DFT results

| Compound | Symmetry | Case | Functional | Remark | Result |
|---|---|---|---|---|---|
| TaSi₂ | P3₂12, No. 153 | palladium-on-silicon substitution (PdSi), 1 in 18 | mBEEF | - | density of states within about 0.4 eV of the Fermi level 0.295 states/eV per atom |
| IrAl₃ | P6₃/mmc, No. 194 | molybdenum-on-iridium substitution (MoIr), 12.5% Mo | r2SCAN+SOC | - | density of states within about 0.4 eV of the Fermi level 0.152 states/eV per atom |
| Ti₃VTe₈ | R3̄m, No. 166 | neutral titanium vacancy defect (Va_Ti), 24-atom cell | r2SCAN+D3(BJ) | - | density of states within about 0.4 eV of the Fermi level 0.460 states/eV per atom; spin polarisation near the Fermi level 34.64 %; net spin moment of the cell 3.238 μB; largest spin moment on one atom 1.866 μB |
| γ-MoC | P6̄m2, No. 187 | - | GGA-PBEsol | - | density of states within about 0.4 eV of the Fermi level 0.230 states/eV per atom |
| NbMo₃Se₈ | P6̄m2, No. 187 | - | LDA | - | density of states within about 0.4 eV of the Fermi level 0.238 states/eV per atom |
| LiIrF6 | R-3 | neutral Ir vacancy, 32-atom cell | r2SCAN+rVV10 | - | density of states within about 0.4 eV of the Fermi level 0.416 states/eV per atom; spin polarisation near the Fermi level -7.27 %; net spin moment of the cell 2.528 μB; largest spin moment on one atom 1.124 μB |
| YGa₄Al | Pmma, No. 51 | cadmium-on-aluminum substitution (CdAl), 1 in 4 | HSE | - | density of states within about 0.4 eV of the Fermi level 0.320 states/eV per atom |
| Y₂Au₃Al₄Sn | P4̄m2, No. 115 | - | r2SCAN+SOC | - | density of states within about 0.4 eV of the Fermi level 0.289 states/eV per atom |
| AuCu₂ | I4/mmm, No. 139 | silver-on-gold substitution (AgAu), 6.25% Ag | HSE | - | density of states within about 0.4 eV of the Fermi level 0.256 states/eV per atom |
| HfZr3P4 | Pm-3m | - | GGA-PBEsol | - | density of states within about 0.4 eV of the Fermi level 0.446 states/eV per atom |
| IrCo₃Al₄ | P4/mmm, No. 123 | - | GGA-PBEsol | doubtful: the average over energy may be far from the value at the Fermi level itself, and can even change the other way | density of states within about 0.4 eV of the Fermi level 0.416 states/eV per atom |
| TaMoSi₂C₄ | P3m1, No. 156 | gallium-on-molybdenum substitution (GaMo), 1 in 4 | HSE | - | density of states within about 0.4 eV of the Fermi level 0.246 states/eV per atom |